Computed values

Within constrained RPA (on r2SCAN's bands without spin), triclinic vanadium(III) bromide in P-1 is found to have a Hund's coupling J in the frontier d bands by constrained RPA of 0.42 eV, a ratio of the cost of moving an electron between two ions to its orbitals' spread by hopping of 2.90, a ratio U/W of the frontier d bands by constrained RPA of 4.61 and a repulsion U in the frontier d bands by constrained RPA of 3.3 eV.